Simulation summary

## Lu2NO [R-3m], on the lattice of Sc2NO
DFT-PBEsol results
density of states within about 0.2 eV of the Fermi level: 0.192 states/eV per atom
mean Fermi velocity: 9.671 10⁵ m/s

## NpAsS [P4/nmm, No. 129]
OFR2 results
density of states within about 0.2 eV of the Fermi level: 1.069 states/eV per atom
spin polarisation near the Fermi level: 81.70 %
largest spin moment on one atom: 3.599 μB